DFT results

Compound & System & Method & Remark & Initial-state O 1s core-level binding energy shift relative to the O average in the defect-free film [eV] & Initial-state contribution to the O 1s binding energy shift, referenced to the same atom with no defect present [eV] \\
\hline
amorphous InGaZnO4 (cooled at 270 K/ps) & O atom (bonded to 1 In, 1 Ga and 1 Zn; 3.10 Å from the defect) at interstitial H (charge +1; as a hydroxyl; nearest metals Zn at 2.5 Å, Zn at 2.5 Å, In at 2.7 Å, Ga at 3.0 Å and Ga at 3.0 Å) & DFT (r2SCAN) & not checked against measurements; a learned potential made the glass; without the cell's charged background, about 0.2 eV higher per unit of positive charge; with the core hole its sign may differ & 0.37 & 0.17 \\